- In2Al3N5 (R3m), +1% biaxial strain in the (0001) plane: LDA hole effective mass (harmonic mean over directions) 0.536 m0
- monoclinic PtZrSe4 (P21/m): LDA (remark: doubtful: the gap is so narrow that the bands may be inverted) hole effective mass (harmonic mean over directions) 0.531 m0
- trigonal Sc2Ge2S5 (P-3m1): optB88-vdW hole effective mass (harmonic mean over directions) 0.479 m0
- orthorhombic Hf3SiO8 (Immm): LAK hole effective mass (harmonic mean over directions) 1.760 m0
- hexagonal boron nitride, [11-20] axis strained uniaxially by -0.8%: LDA (remark: doubtful) hole effective mass (harmonic mean over directions) 0.867 m0
- alpha-Bi2SeO5 (Aem2), +1% uniaxial strain along [001]: PBE+D3(BJ) hole effective mass (harmonic mean over directions) 1.700 m0, ΔE vs. the undeformed cell 0.392 meV/atom, applied uniaxial stress (σ > 0 for tension) 0.925 GPa
- defect chalcopyrite mercury gallium selenide, under biaxial strain of +2% in the (001) plane: r2SCAN hole effective mass (harmonic mean over directions) 0.314 m0, ΔE vs. the undeformed cell 2.500 meV/atom, average in-plane stress (tensile positive) 0.804 GPa
- SbNbC2, two-dimensional structure, uniaxial strain εyy = -1.2%, y in-plane and ⊥ shortest lattice vector: LDA hole effective mass (harmonic mean over directions) 0.620 m0
- tetragonal HZO (P-4m2), [001] axis strained uniaxially by +3%: r2SCAN hole effective mass (harmonic mean over directions) 1.349 m0
- rhombohedral Zn4MgO5 (R3m), under biaxial strain of +0.5% in the (0001) plane: r2SCAN hole effective mass (harmonic mean over directions) 0.704 m0
- orthorhombic sodium lanthanum titanate (Amm2), under biaxial strain of +2.4% in the (010) plane: PBEsol (remark: doubtful) hole effective mass (harmonic mean over directions) 1.299 m0
- beta-germanium nitride, uniaxially strained by +2.25% along [1-100], zero transverse strain: PBE (remark: doubtful) hole effective mass (harmonic mean over directions) 4.787 m0